monoclinic K6Br5F (No. 12) by r2SCAN+rVV10 => mean Bader basin volume (K) 21.8 Å³, mean Bader basin volume (Br) 45.7 Å³, mean Bader basin volume (F) 23.5 Å³